Simulation summary

Crystal & Case & Functional & Remark & Reactive adsorption energy from the gas (negative if exothermic) [eV] \\
\hline
Br$_{2}$ on H-terminated Si(111), all top-layer Si dangling bonds capped by H & coverage 0.87 per nm², reacted: split into 2 × Br (on Si), 1 Br-Br bond opened & ωB97M-V//r2SCAN+rVV10 & not checked against measurements; other products may be lower & -2.05 \\
Sr(C5Me5)2 adsorbed on α-cristobalite SiO2(101) with 4.9 single silanols per nm² & coverage 0.61 per nm², reacted: split into SrC10H15 (on O) and C10H16 (with H from the surface, unbound), 5 Sr-C bonds opened & rev-vdW-DF2//r2SCAN+rVV10 & the same calculation in r2SCAN+rVV10 missed its lab check; other products may be lower & -2.20 \\
HBr/a-HfO$_{2}$ (6.7 F nm⁻²) & coverage 0.84 per nm², reacted: split into Br (on Hf) and H (on O), 1 Br-H bond opened & HSE06-D3//r2SCAN+rVV10 & not checked against measurements; one small patch, and a learned potential made the glass; the surface is metastable, as it has a lower form; other products may be lower & -1.62 \\